Computed values

According to r2SCAN, Hf3AuIn2 [P4/mmm] has a color coordinate L* of 73, a CIELAB a* of 2, a colour coordinate b* of 0.00 and a C* of 2.
According to r2SCAN, FePt3Cu [C2/c] has a magnetic polarization J of 0.67 T and a spin polarization ratio at the Fermi level of -39 %.
At the r2SCAN level, Pt2RhSn [P4/mmm] shows an incompressibility of 225 GPa.
According to r2SCAN, ScTaCo2Bi2 [Pmn21] has a Sc-site Vzz of 1.13 ×10²¹ V/m², an asymmetry parameter of the electric field gradient at Sc of 0.08, a modulus of the scandium nuclear quadrupole coupling e²Qq/h of 6.00 MHz, a highest nuclear quadrupole resonance frequency of scandium of 1.28 MHz, a Ta-site Vzz of -3.14 ×10²¹ V/m² and an asymmetry parameter of the electric field gradient at Ta of 0.46.
According to r2SCAN, RuGe2 [C2/m] has a real part of the dielectric function at 633 nm of 23 and an absorptive part ε2 of the complex permittivity for 633 nm light of 19.
At the r2SCAN+U level, BaSr2Cu3O6 [P4/mmm] shows a transport spin polarization Pt of 36 %.
At the r2SCAN level, Y10FeCd3 [P63/mmc] shows a shear modulus μ of 26.1 GPa, a modulus of elasticity of 66.7 GPa, a Poisson's ratio of 0.28, a volumetric mass density of 5.39 g cm⁻³, a hydrostatic bulk modulus of 50.2 GPa and a universal anisotropy of 0.04.
According to r2SCAN, Ce2CuScS5 [Cmc21] has a me* of 1.30 m_e.
At the r2SCAN level, RhPt2 [P-3m1] shows a mean imaginary part of the interband dielectric function from 800 to 2500 nm of 86.
According to r2SCAN+U+rVV10, K3InCr2Cl9 [P-3m1] has a distance between the nearest chromium and chlorine atoms of 2.47 angstrom, a distance between the nearest indium and chlorine atoms of 2.62 angstrom and a distance between the nearest potassium and chlorine atoms of 3.47 angstrom.
According to r2SCAN+rVV10, C14H20O3 [P-1] has a convex hull distance ΔE_hull of 174 meV/atom, a cohesive energy of 4.62 eV/atom and a volumetric mass density of 1.31 g cm⁻³.
At the r2SCAN level, Sc2Cu2Sn [P4/mbm] shows a maximum ρλ over the transport axes of 46.3 ×10⁻¹⁶ Ω m².